CH3NC(CH3)N* ⟶ CH3CNCH3* + N* dissociation on the mixed Ru/Si-terminated (110) facet of RuSi (CsCl type) by r2SCAN+rVV10//rev-vdW-DF2 (remark: the same calculation in rev-vdW-DF2 missed its lab check) → activation energy from the adsorbed reactant 0.67 eV
dissociation of adsorbed RhCl(CO)2 into adsorbed Rh(CO)2 and Cl on Rh(111) by optB88-vdW//rev-vdW-DF2 (remark: the same calculation in rev-vdW-DF2 missed its lab check) → activation energy from the adsorbed reactant 0.24 eV, transition-state energy referenced to the vapor-phase reactant -3.30 eV
elementary step SiN(C(CH3)(NCH3))(CH3)* → Si* + Me-amd* over Ru(10-11), Me-amd: N,N'-dimethylacetamidinate by rev-vdW-DF2 (remark: this method missed its lab check) → activation energy from the adsorbed reactant 0.72 eV
the reaction CH3NH2* → CH3NH* + H* on Sc/Si-terminated ScSi(010) (axes c < a < b) by RPBE//rev-vdW-DF2 (remark: the program warned about an electronic state) → activation energy from the adsorbed reactant 1.19 eV